DFT results

compound, case, functional, remark, QCC C_Q for Zn-67 [MHz]
low-density amorphous structure of InGaZnO4 at 4.75 grams per cubic centimetre, "Zn atom (bonded to 4 O; 3.96 Å from the defect) at an O vacancy holding two H (charge 0; as two H on metals; the missing O was bonded to 2 In and 1 Ga; nearest metals Ga at 1.7 Å, In at 2.0 Å, In at 2.4 Å, Ga at 3.3 Å and Zn at 3.8 Å)", LAK on r²SCAN geometries, such values missed their lab check; a learned potential made the glass, -18.2